Simulation summary

Task: estimate the LAK on r2SCAN geometries result for a Zn atom (bonded to 4 O; 3.60 Å from the defect) at an O vacancy (charge 0; the missing O was bonded to 1 Ga and 2 Zn; nearest metals Ga at 1.5 Å, Zn at 1.5 Å, Zn at 2.2 Å, Ga at 3.2 Å and Ga at 3.6 Å) in amorphous InGaZnO4 (remark: such values missed their lab check; a learned potential made the glass).
Answer: ⁶⁷Zn NMR quadrupolar coupling parameter C_Q 14.7 MHz